DFT results

2H-gallium(III) antimonide / BLYP (remark: doubtful) / polycrystalline shear modulus in the Voigt-Reuss-Hill approximation: 24.71 GPa / Hill-averaged Young's modulus: 60.08 GPa / C11: 70.03 GPa / C12: 20.30 GPa / C13: 13.42 GPa / C33: 83.22 GPa [measured: GaSb (phase not stated): shear modulus = 34.2 GPa (isotropic average); GaSb (zincblende, F-43m): Young's modulus = 88 GPa (isotropic polycrystal average)]